{"compound": "6H-ZnS", "space_group": "P63mc", "method": "HSE06@PBE", "calculated largest spacing between adjacent energy levels near the Fermi level [eV]": 3.196, "calculated HOMO-LUMO gap [eV]": 3.196, "expt.": "band gap = 3.84 eV (6H)"}
{"compound": "BiRbO3", "space_group": "Pm-3m, No. 221", "method": "MACE-MPA-0 (machine-learned potential)", "cell volume per atom [Å3/atom]": 17}
{"compound": "SiO2", "space_group": "P1, No. 1", "system": "aluminum incorporated on the silicon sublattice (Al_Si) (site 2 of 4), 1-in-8 replacement", "method": "GGA-PBEsol", "total spin magnetic moment of the cell [μ_B]": 1, "highest spin magnetic moment among all atomic sites [μ_B]": 0.172}
{"compound": "Lu2S3", "space_group": "R-3c", "method": "PBEsol+D3", "cell volume per atom [Å3/atom]": 23}
{"compound": "ZnPbSe2", "space_group": "R3m, No. 160", "system": "sheet, N = 4 layers", "method": "GGA-PBE", "remark": "doubtful", "electron affinity [eV]": 4.9}
{"compound": "MoTaN2(10-10) surface", "space_group": "P-3m1, No. 164", "system": "d_slab = 7.4 Å", "method": "GGA-PBE", "electronic density of states near the Fermi level (within about 0.2 eV) [states/eV per atom]": 0.432}
{"compound": "Si2CGe(100) surface", "space_group": "Pmn2_1, No. 31", "system": "d_slab = 6.9 Å", "method": "WC", "electron affinity [eV]": 4.5}
{"compound": "NiAs-type CrTe", "space_group": "P63/mmc", "system": "(11-20) surface, 8.1 Å film", "method": "HSE03", "highest spin magnetic moment among all atomic sites [μ_B]": 4.007}